Computed values

Task: estimate the RPBE result for an isolated Mo adatom on Ta(110) with 25% Cr in the top layer (remark: not checked against measurements; the added element's arrangement is assumed).
Answer: hopping diffusion barrier E$_{hop}$ along the lowest-barrier direction 1.470 eV and E$_{a}$ (exchange mechanism, adatom with surface atom) 0.928 eV

Task: estimate the PBEsol result for an individual Mo adatom on Cu(111) in the presence of 0.25 ML of coadsorbed N (remark: not checked against measurements; the adatom is metastable, as it's lower once it enters or rearranges the surface; it may sink or react before it hops; the added element's arrangement is assumed).
Answer: hopping diffusion barrier E$_{hop}$ along the lowest-barrier direction 2.183 eV

Task: estimate the r²SCAN+rVV10 result for an isolated Si adatom on Mo(110) (remark: this method missed its lab check on barriers).
Answer: hopping diffusion barrier E$_{hop}$ along the lowest-barrier direction 0.776 eV

Q: What does RPBE give for an isolated Cu adatom on Ru(0001) with 25% Sb in the top layer (remark: not checked against measurements; the added element's arrangement is assumed)?
A: The hopping diffusion barrier E$_{hop}$ along the lowest-barrier direction is 0.493 eV and the E$_{a}$ (exchange mechanism, adatom with surface atom) is 0.812 eV.

Task: estimate the PBEsol result for an isolated Cu adatom on W(110) with 25% Sn in the top layer (remark: not checked against measurements; the added element's arrangement is assumed).
Answer: hopping diffusion barrier E$_{hop}$ along the lowest-barrier direction 0.818 eV